DFT results

At the DFT-r2SCAN level, BaMg$_{2}$RhH$_{8}$ (space group P-3m1, no. 164) shows a mass loss as H$_{2}$ in the first decomposition step of 0.11 %. At the DFT-HSE06 level, Na$_{2}$Se$_{2}$ (space group P6$_{3}$/mmc, no. 194) shows a computed minimum direct band gap of 1.47 eV, a crystal density of 3.30 g/cm³ and an energy above the convex hull of competing phases of -16 meV per atom. As measured, Na2Se2 (P63/mmc) has a density of 3.35 g/cm³ (Li2O2 type).